First-principles data

Calculations on Hf₂WTiO₈ (C222, no. 21) with DFT-LDA yield a computed electronic band gap of 0.00 eV.

Calculations on CuAuAl₂Se₄ (I4̄, no. 82) (under 4 GPa) with DFT (PBEsol) yield a volume per atom of 21.4 Å3/atom.

With r2SCAN meta-GGA, we obtain for Mo₂Co₃Si Laves phase (using the Mn₂Co₃Si cell parameters) an elastic stiffness constant C44 of 121.3 GPa, a ν (Hill average) of 0.258, a v_L (polycrystal) of 7.039 km/s, a transverse acoustic velocity v_T in polycrystalline form of 4.020 km/s and a θ_D from the mean sound velocity of 578.3 K.

With DFT (PBEsol), we obtain for V₅Se₄ (I4/m, no. 87) ((001) plane strained biaxially by +2.25%) a volume per atom of 15.8 Å3/atom.